Computed values

| crystal | space group | case | method | share of the heat-carrying phonons' scattering that is by four-phonon collisions at 300 K by the Boltzmann equation in r2SCAN [%] | free path beyond which half of the heat is carried at 300 K by the Boltzmann equation in r2SCAN [nm] |
|---|---|---|---|---|---|
| w-InN | - | temperature: 300, grain: 20 | r2SCAN+rVV10 | 10.0 | 274.7 |
| Ho6O12Re | P21/c, No. 14 | temperature: 300 | r²SCAN | 25.2 | 11.3 |
| AcP | P63/mmc, No. 194 | temperature: 300 | r²SCAN | 8.0 | 65.2 |
| MnO3Ra | P63/mmc, No. 194 | temperature: 300 | r²SCAN | 13.8 | 41.8 |